Calculations on manganese atom replacing aluminum at the Σ3 [1-10](111) symmetric tilt grain boundary in RuAl of CsCl type (one impurity atom per 0.62 nm²) with RPBE (remark: not checked against measurements; the fracture surfaces are metastable) yield a ΔW_sep per solute atom (Rice-Wang), solute at the most stable site of either fracture surface, negative for embrittlement of -0.06 eV.
Calculations on near-interface H interstitial in nitrided SiO2/4H-SiC on the polar faces (d = 3.5 Å into a-SiO2 from interface #1, 4H-SiC(0001) (Si face)/SiO2 (nitrided), CN = 1 (to O) for q = +1, CN = 1 (to Si) for q = -1) with HSE06 (remark: one site in one model; its depth differs with its charge; this method missed its lab check; includes rebonding) yield a mass-weighted atomic displacement on charge capture or emission, ΔQ (+1/-1) of 5.4 amu^½ Å.
With r²SCAN ΔSCF on r²SCAN+rVV10 geometries, we obtain for a Ta atom (bonded to 5 Cl, and to O of the surface) of intact adsorbed TaCl5 on hydroxylated α-cristobalite SiO2(101) (single silanols, 4.9 OH/nm²) (coverage = 0.61/nm2) (remark: its lab check passed, but had no case like this; its calibration, in a metal, may not carry over; less sure for a transition metal in a compound) a BE(Ta 4f7/2) relative to E_vac of the surface prior to adsorption (single-line experimental calibration) of 33.04 eV.
Calculations on the reaction RuO4 → RuO3* + O* at a full inhibitor layer of methanesulfonic acid (bound by MeSO3H → CH3SO3* + ½ H2; 5.7 per nm²), less one molecule per cell, on Ru(0001) (clean surface) (1.57 nm² slab cell, gas phase at 10 Pa) with transition-state theory on optB88-vdW//r²SCAN+rVV10 (remark: not checked against measurements; from a constrained structure, not a true saddle; its electronic state is in doubt; the inhibitors move aside, over an unknown barrier; the product can fall back, so it assumes a further step that takes 1 s; with estimated vibrations) yield a log10 of net reaction events per site per second at 150 °C, disregarding competing reactions of 0.6, a log10 of net reaction events per site per second at 250 °C, disregarding competing reactions of 0.6 and a log10 of net reaction events per site per second at 350 °C, disregarding competing reactions of 0.6.
Calculations on the gas-phase reaction Pb(NEt2)2 → PbH(NEt2) + EtN=CHMe with CCSD(T)//PBE0-D3(BJ) (remark: not checked against measurements) yield a ΔH_rxn at 298 K of 82.8 kJ/mol.
With HSE06, we obtain for interstitial H near the interface of amorphous SiO2 on amorphous InGaZnO4 (model 2) (5.0 Å into the amorphous InGaZnO4 from interface 1, bonded to 1 O at charge +1, bonded to 2 In at charge -1) (remark: one site in one model; one charge is only metastable; the glass itself may hold the carrier; this method missed its lab check; includes rebonding) a mass-weighted atomic displacement on charge capture or emission, ΔQ (+1/-1) of 16.9 amu^½ Å.
With r²SCAN+rVV10//rev-vdW-DF2, we obtain for the elementary step CH3CH2OH* + Cl* → CH3CH2O* + HCl* on Mo(110) (remark: not checked against measurements) a ΔE_rxn (species adsorbed separately) of 0.96 eV.
Calculations on Er_Hf at the 180° domain wall on (010) in polar orthorhombic Hf0.5Zr0.5O2 (space group Pca2_1) (X_2^- mode changes sign across the DW, polar layers unshifted (locally Pbca), [001] layered cation ordering, q = -1, site (0, 0, 0) in the nonpolar reference cell, 1 defect/53 Å² of DW, DW motion by O shifts across the cation plane) with HSE06 on r²SCAN+rVV10 geometries (remark: not checked against measurements; uncorrected for its images' field, which can attract the wall) yield an easier-direction activation barrier for a domain-wall step across the defect of 0.962 eV, a domain-wall step barrier through the defect, harder direction of 0.988 eV, a maximum cumulative energy rise as the domain wall passes the defect, easier direction of 0.962 eV and a maximum cumulative energy rise as the domain wall passes the defect, harder direction of 0.988 eV.
With r²SCAN+rVV10, we obtain for antipolar o-HfO2 (Pbca) containing 12.5% La and 6.25% Ce on a cation basis plus compensating V_O on 3.12% of the O sublattice (unstressed, disorder represented by a single Hf26La4Ce2O62 quasirandom cell) (remark: not checked against measurements; the polar phase is strongly distorted) an energy relative to the polar orthorhombic Pca2_1 phase of 5.7 meV per formula unit.
Calculations on the gas-phase EI fragmentation AlF(NH2)2 + e⁻ → [Al(NH2)2]⁺ + F + 2e⁻ with r²SCAN-D4//ωB97X-D3(BJ) (remark: not checked against measurements) yield a thermochemical reaction threshold ΔE(0 K) of 13.50 eV.
Calculations on the reaction O-H* + Ti(OiPr)4 → O-Ti(OiPr)3* + iPrOH (first ligand exchange) on hydroxylated (-111) surface of monoclinic HfO2, bearing 2.3 terminal and 2.3 bridging OH groups per square nanometre (in-plane supercell area 1.31 nm²) with transition-state theory on HSE06-D3(BJ)//r²SCAN+rVV10 (remark: r2SCAN+rVV10 missed its lab check on barriers) yield a log10[k(100 °C)/s⁻¹], starting from the adsorbed state of 3.8, a log10[k(200 °C)/s⁻¹], starting from the adsorbed state of 5.7, a log10[k(300 °C)/s⁻¹], starting from the adsorbed state of 7.0 and a log10[k(400 °C)/s⁻¹], starting from the adsorbed state of 7.9.
Calculations on an O atom (neighbours Ga at 1.83 Å (which has 4 O), Ga at 1.84 Å (4 O), In at 2.17 Å (5 O)) in InGaZnO4 (amorphous, quench rate = 270 K/ps) (defect-free, melt-quenched sample 6) with LAK ΔSCF on r²SCAN geometries (remark: not checked against measurements; a learned potential made the glass) yield a ΔE_B(O 1s) with respect to the pristine-film O average of 0.48 eV.
Calculations on the gas-phase ion-pair formation e⁻ + Mn(iPr-amd) → Mn⁺ + iPr-amd⁻ + e⁻ (iPr-amd: N,N'-diisopropylacetamidinato) with PBE0-D3(BJ)//ωB97X-D3(BJ) (remark: not checked against measurements) yield a thermochemical reaction threshold ΔE(0 K) of 8.27 eV.
Calculations on TaN (Fm-3m) (in shear on (001) along [110], other stresses relaxed) with r²SCAN (remark: this method missed its lab check; in r2SCAN the structure is unstable, or nearly so, even before it's strained; another distortion may set in much earlier; earlier instabilities weren't tested) yield a τ_ideal (true shear stress, first peak) of 26.7 GPa and a theoretical shear strength normalised by the shear modulus of 0.590.
Calculations on the solute Cd on the (111) surface of Ni (Fm-3m) (unreconstructed, with the B step (close-packed, with a triangular microfacet), on the vicinal (332) surface with terraces 11.3 Å wide, one Cd per 7.3 Å of step, with Cd in place of a step-edge Ni atom) with PBEsol (remark: converged only to about 0.04 eV) yield a work function change relative to the clean surface of -0.14 eV.
With harmonic transition-state theory on RPBE//rev-vdW-DF2, we obtain for Ni(CH2CHCH2)* dissociation to Ni(CH2CHCH)* + H* on Ni-terminated δ-Ni2Si(100) (cell axes ordered b < a < c) a log10(k_1/s⁻¹), forward step, T = 200 °C of 4.9, a log10(k_1/s⁻¹), forward step, T = 300 °C of 6.3, a log10(k_1/s⁻¹), forward step, T = 400 °C of 7.2 and a lg(k_rev/s⁻¹) at 300 °C, site-normalised, unit coverages of 10.3.
With r²SCAN ΔSCF, we obtain for an O atom (neighbours Zn at 2.02 Å (which has 4 O), In at 2.13 Å (5 O), In at 2.23 Å (5 O), In at 2.26 Å (5 O); 2.54 Å from the defect) at interstitial H (charge -1; as H on metal; nearest metals In at 1.8 Å, In at 2.0 Å, In at 2.9 Å, In at 3.0 Å and Ga at 3.0 Å) in amorphous In-Ga-Zn oxide (In:Ga:Zn = 4:1:1) (remark: not checked against measurements; a learned potential made the glass; usually not the lowest form at this charge; without the cell's charged background, about 0.2 eV higher per unit of positive charge) a ΔE_B(O 1s) with respect to the pristine-film O average of -0.61 eV.
Calculations on the aqueous equilibrium [Ga(C2H8N2)(H2O)4]³⁺ ⇌ [Ga(C2H8N2)(OH)(H2O)3]²⁺ + H⁺ (ligand, in any protonation state: ethylenediamine) with DLPNO-CCSD(T)/CBS//B3LYP-D4 plus ωB97M-V/SMD solvation with no outer waters and a literature proton hydration energy (remark: the same calculation in ωB97M-V/SMD missed its lab check; the method's mean absolute error on like measurements is 4.4 log units) yield an ionisation constant pKa at 25 °C of -2.1.
Calculations on an S atom (in F4S, which has no bond to the surface; bonded to 4 F) of reacted SF6 (split into F4S (with no bond to the surface) and 2 × F (on Si)) on Si(100)-(2×1), with one H on each dimer atom (coverage 0.85 per nm²) with PBEsol ΔSCF on r²SCAN+rVV10 geometries (remark: its lab check passed, but had no case like this; other products may be lower; less sure, as electrons probably drifted into a level that the hole pulls down; a charge-transfer final state, so the main line may lie higher) yield a BE(S 2p3/2) relative to E_vac of the surface prior to adsorption (single-line experimental calibration) of 173.69 eV.
With rev-vdW-DF2, we obtain for interstitial N inside the layer in free-standing monolayer ZrNCl (β) (remark: not checked against measurements) an E_f(q = 0), N2 gas reference of 3.39 eV.
With r²SCAN+rVV10, we obtain for antipolar orthorhombic (Pbca) HfO2 with Al on 6.25% of the cation sites and Nb on 6.25% of the cation sites (stress-free, one quasi-random Hf28Al2Nb2O64 cell) an average QTAIM atomic charge of Al of 2.60 e, an average QTAIM atomic charge of Hf of 2.73 e, an average QTAIM atomic charge of Nb of 2.88 e and an average QTAIM atomic charge of O of -1.36 e.
Calculations on substitutional As on one Si site 4.4 Å below the Si-terminated C54-TiSi2(111) surface (cell edges a₀ < b₀ < c₀) with rev-vdW-DF2 (remark: this method missed its lab check on pure metals; the clean surface is partly reconstructed) yield a substitution energy of As for Si (As referenced to gas-phase AsH3 minus 3/2 H2, Si to solid Si) of -0.73 eV.
Calculations on the decomposition of surface-bound SiCl2CH3 to surface-bound SiClCH3 and chlorine adatom on W(110) with RPBE//rev-vdW-DF2 (remark: further bonds break past the saddle) yield a barrier height from the adsorbed reactant to the transition state of 0.14 eV.
Calculations on a single H2O inserted into amorphous In-Ga-Zn oxide (1:3:2 cation ratio) as an intact molecule or an OH pair (at a site beside a void where it rests at charge 0 as two hydroxyls, with O bonded to Ga at 1.94 Å, In at 2.32 Å, and O bonded to Ga at 1.89 Å, In at 2.17 Å, Fermi level at the conduction band minimum, against water vapour) with HISS (remark: a learned potential made the glass; not checked against measurements, and a related check on crystals missed; without dispersion; one site in one model) yield a defect formation energy E^f[X^q] for q = 0 of -0.61 eV.
With PBE0-D3(BJ), we obtain for the gas-phase reaction ZnMe(NHtBu) → ZnMe(NH2) + Me2C=CH2 (remark: not checked against measurements) a ΔH_rxn at 298 K of 66.6 kJ/mol and a ΔS(298 K, 1 bar) for the reaction of 175 J/(mol K).
With B3LYP-D4/C-PCM, we obtain for aqueous SiH2(SiH3)-OH (before any attack on the bond shown by the dash) a distance between the central Si and the leaving O of 1.669 angstrom.
Calculations on the gas-phase DEA pathway from C3F8 to the fragment anion CF3⁻ and its neutral counterpart C2F5 (parent molecule: octafluoropropane) with ωB97M-V//ωB97X-D3(BJ) (remark: not checked against measurements) yield a thermochemical reaction threshold ΔE(0 K) of 2.17 eV.
With PBEsol + dilute-defect thermodynamics, we obtain for Hf on Si's site paired with interstitial Si in HfSi (Pnma) (lowest such form found) (remark: not checked against measurements) an effective defect formation energy E_f,eff from the local Arrhenius slope of concentration at 300 °C, stoichiometric compound of 7.73 eV, an Arrhenius formation energy at 300 °C in Hf-rich material (0.2 at.% excess Hf) of 5.39 eV and an Arrhenius formation energy at 300 °C in Si-rich material (0.2 at.% excess Si) of 9.24 eV.
Calculations on the reaction Co(iPr-dad)2(g) + SiHCl3(g) → CoSi(s) + 2 CH3CN(g) + C2H4(g) + 5 C2H2(g) + 2 H2(g) + 3 HCl(g) + 2 NH3(g) (iPr-dad: 1,4-diisopropyl-1,4-diazabutadiene) with rev-vdW-DF2 (remark: this method missed its lab check, putting depositions too far uphill) yield a ΔE_elec of reaction of 16.68 eV, a Δ_rG at 200 °C, p_i = 1 bar for every gas of 5.61 eV, a Δ_rG at 300 °C, p_i = 1 bar for every gas of 3.61 eV and a Δ_rG at 400 °C, p_i = 1 bar for every gas of 1.60 eV.
With rev-vdW-DF2, we obtain for substitutional P at the Ti site 1.1 Å below the Si/Ti-terminated Ti5Si3(0001) surface (P moves off-site on relaxation) (remark: not fully relaxed) a P z-coordinate relative to the top atoms of the clean slab (positive towards vacuum) of 0.73 angstrom, an off-centre displacement of the phosphorus atom of 1.86 angstrom, a nearest-neighbor P–Si distance of 2.39 angstrom, an AIM atomic charge q_P of -0.98 e and a maximum atomic displacement d_max in the host of 0.24 angstrom.
Calculations on chlorine substituting for oxygen in amorphous indium gallium zinc oxide (In:Ga:Zn = 4:2:3) (O site, pre-defect bonds 1.89/1.92 Å to Ga and 2.29/2.30 Å to In, E_F = E_C, vs. ½Cl2 and ½O2) with HSE06 (remark: a learned potential made the glass; not checked against measurements; one site in one model; includes a lasting rearrangement of the glass) yield a defect formation energy E^f[X^q] for q = -1 of 4.58 eV.
With r²SCAN+rVV10//rev-vdW-DF2, we obtain for CHC* on Si-terminated PtSi(011) (axis setting b < a < c) (slab cell with a surface area of 1.58 nm²) (remark: not checked against measurements; the surface itself rearranges) a mean energy of formation per adsorbate from CH4(g) and H2(g) at 7.6 per nm² of 4.16 eV, a mean energy of formation per adsorbate from CH4(g) and H2(g) at 10.1 per nm² of 4.39 eV and a mean energy of formation per adsorbate from CH4(g) and H2(g) at 10.8 per nm² of 4.43 eV.